At the r2SCAN+U level, V$_{2}$MnNiO$_{7}$ (C2, no. 5) shows a C$_{44}$ of 48.0 GPa, a C$_{55}$ of 44.1 GPa, a C$_{66}$ of 31.8 GPa, a C$_{15}$ of 16.2 GPa, a C$_{25}$ of 9.9 GPa and a C$_{35}$ of 1.8 GPa. According to DFT-r2SCAN, Sn$_{4}$TaTi (I4/mcm, no. 140) has an imaginary part of the interband dielectric function at 3 eV of 16 and an imaginary part of the interband dielectric function at 5 eV of 12. According to DFT-r2SCAN, Y2PdSi3 (Fmmm) has an imaginary part of the interband dielectric function at 0.5 eV of 23, an imaginary part of the interband dielectric function at 0.75 eV of 21, an imaginary part of the interband dielectric function at 1 eV of 16, an imaginary part of the interband dielectric function at 1.25 eV of 13, an imaginary part of the interband dielectric function at 1.5 eV of 15 and an imaginary part of the interband dielectric function at 2 eV of 19. At the DFT-r2SCAN level, Yb$_{4}$SrSi$_{5}$O$_{17}$ (P2$_{1}$/m, no. 11) shows a formation energy from the elements of -3.29 eV atom⁻¹.